Calculated properties

TaTiSi4 in P2_1/m by r²SCAN → average bond length from Ta to its 10 closest atoms 2.697 Å